DFT results

PtBa₂Ge₃ [Imm2] by r²SCAN → net magnetization 0.0 μB per atom